Simulation summary

[DFT-LDA] monoclinic GeSi2N4 (space group P21/m), point defect Se_N (site 3 of 4), sublattice concentration 1/16 (remark: doubtful: it includes the strain energy of another functional's geometry): substitution energy = 4.91 eV
[DFT-LDA] L10 FeNi, (101)-oriented surface, 8.2 Å thick film: mean density of states in a window of roughly ±0.2 eV centred on E_F = 0.960 states/eV per atom, spin polarisation in the vicinity of the Fermi level = -64.14 %, maximum local spin moment = 2.794 Bohr magnetons
[DFT (PBE)] triclinic ZnCdMg2O4 (space group P1), neutral point defect V_O (site 6 of 8), 32-atom supercell: average outward relaxation of the first-neighbor shell around the defect = 0.051 Å, largest displacement of a host atom = 0.636 Å
[DFT (PBEsol)] cubic SnPtCdLi (space group F-43m), neutral point defect V_Pt, 32-atom supercell: mean density of states in a window of roughly ±0.4 eV centred on E_F = 0.258 states/eV per atom